First-principles data

Fr2KNiF6 [I4/mmm]
functional: r²SCAN+U
density-of-states mass of conduction electrons: 6.5 m0
N$_{C}$ (300 K): 4.1e+20 cm^-3
energy distance to the next-lowest conduction band with the same spin orientation: 4.97 eV
E$_{CBM}$(opposite spin) − E$_{CBM}$: 1.51 eV
effective mass of a hole (m*$_{h}$): 5.6 m0
m*$_{DOS}$,h: 10 m0

Li7CoN4 [P42/nmc]
functional: r2SCAN
density-of-states mass of conduction electrons: 8.9 m0
N$_{C}$ (300 K): 6.7e+20 cm^-3
energy of the next conduction band above the lowest one: 0.00 eV
effective mass of a hole (m*$_{h}$): 1.3 m0
m*$_{DOS}$,h: 1.6 m0
valence band effective density of states N$_{v}$ at room temperature: 5.2e+19 cm^-3

CuNi$_{2}$O$_{24}$P$_{6}$Ti$_{3}$ [P1]
functional: r²SCAN+U
density-of-states mass of conduction electrons: 12 m0
N$_{C}$ (300 K): 1e+21 cm^-3
energy distance to the next-lowest conduction band with the same spin orientation: 0.39 eV
m*$_{DOS}$,h: 14 m0
valence band effective density of states N$_{v}$ at room temperature: 1.4e+21 cm^-3
energy offset ΔE to the next same-spin valence band: 0.64 eV

Ba2MgZrS5 [Cmc21]
functional: r²SCAN+rVV10
density-of-states mass of conduction electrons: 1.0 m0
N$_{C}$ (300 K): 2.6e+19 cm^-3
energy of the next conduction band above the lowest one: 0.20 eV
effective mass of a hole (m*$_{h}$): 1.4 m0
m*$_{DOS}$,h: 1.4 m0
valence band effective density of states N$_{v}$ at room temperature: 4.3e+19 cm^-3